With GGA-PBE, we obtain for InNbSi2 (R3m, no. 160) an average DOS within approximately ±0.2 eV of the Fermi level of 0.440 states/eV per atom and an average v_F of 4.546 10⁵ m/s.

Calculations on Co2Ni3CuAl6 (Pmm2, no. 25) with GGA-PBEsol yield a cell volume per atom of 11.7 Å³/atom.

Calculations on the (001) surface of rock-salt CdS (Fm-3m) (16.2 Å film) with SCAN yield an electron affinity (EA) of 4.67 eV. When CdS (P63mc) is measured, the electron affinity is 4.5 eV (n-type).

With GGA-PBEsol, we obtain for Cd2AsBr (P3m1, no. 156) an average DOS within approximately ±0.2 eV of the Fermi level of 0.152 states/eV per atom and an average v_F of 4.275 10⁵ m/s.

Calculations on the (111) antifluorite magnesium germanide surface (Fm-3m, no. 225) (3.7 Å film) with rSCAN yield an electron affinity (EA) of 2.71 eV.

With GGA-PBE, we obtain for In8RuP6As3 (Cm, no. 8) (middle pair) (remark: doubtful: it includes the strain energy of another functional's geometry) a pair interaction energy (negative = attractive) of -0.264 eV.

Calculations on a Cu-on-Ag substitution (CuAg) in RuNi2AgAl4 (P4/mmm, no. 123) (1 in 4) with DFT-LDA yield a unit-cell edge length a of 4.142 Å, a length of lattice vector c of 5.884 Å, a mean dopant-site bond length (CN = 8) of 2.505 Å and a relative change in volume per atom of -1.377 %.

Calculations on a N-on-C substitution (NC) in zinc-blende tin carbide (1 in 16) with GGA-PBEsol (remark: doubtful) yield a total magnetization of the cell of 0.128 μ_B and a maximum site-projected spin moment of 0.010 μ_B.

With SCAN, we obtain for NaZnH3 (Pm-3m, no. 221) a cell volume per atom of 9.5 Å³/atom.

Calculations on Mo2CoS4 (C2/m, no. 12) with GGA-PBE yield a formation enthalpy of -0.62 eV/atom.

With r2SCAN meta-GGA, we obtain for MnP-type PdGe (Pnma) a formation enthalpy of -0.43 eV/atom.

Calculations on a nanosheet of ordered In0.5Ga0.5S (P63mc, no. 186) (2 layers) with PBE+D3(BJ) yield a cleavage energy E_cl of 0.30 J/m².

Calculations on Hf3Zr2C2N3 (R3m, no. 160) with WC yield an average DOS within approximately ±0.4 eV of the Fermi level of 0.241 states/eV per atom.

Calculations on Ti2CoNiSi2 (Pmn21, no. 31) with MACE-MPA-0 (machine-learned potential) yield a lowest zone-center optical phonon frequency (negative if imaginary) of 118.8 cm-1.

With rev-vdW-DF2, we obtain for a Sb-on-W substitution (SbW) (site 2 of 2) in TaNbW2S8 (Pmm2, no. 25) (1 in 4) (remark: doubtful: it includes the strain energy of another functional's geometry) a substitution energy E_sub of 4.61 eV.

With SCAN, we obtain for an Ag-on-Sr substitution (AgSr) in cubic strontium fluoride (Fm-3m, no. 225) (1 in 8) a total magnetization of the cell of 1 μ_B and a maximum site-projected spin moment of 0.653 μ_B.